First-principles data

| Formula | Space group | System | Theory | Volume [Å³ per atom] |
|---|---|---|---|---|
| CaMnFeP₂ | I-4m2 | - | DFT-PBE | 14.8 |
| CuSeO₄ | Cmcm | under uniaxial strain of -1.5% in the [100] direction | SevenNet-0 (machine-learned potential) | 12.6 |